Within PBEsol on HSE06 geometries, Mn on Ge's site in rutile GeO2 [P42/mnm] (charge -1, spin 2, about D2h symmetry, nucleus: Ge with 6 O at 1.81 to 1.92 Å, 3.45 Å from the atom with the most spin, mean of 4 alike) is found to have an e²qQ/h of ⁷³Ge of 29.6 MHz and a Voronoi spin population of the atom of 0.010 electrons.